Simulation summary

1. missing O atom near the interface of amorphous Al2O3 with amorphous SiO2, z = 2.1 Å into amorphous Al2O3, with z = 0 at interface 1: HISS (remark: one site in one model; shallow levels aren't counted; a lower structure may be missing) stable charge with the Fermi level at the VBM of amorphous Al2O3 2 e, stable charge with the Fermi level at the CBM of amorphous Al2O3 0.00 e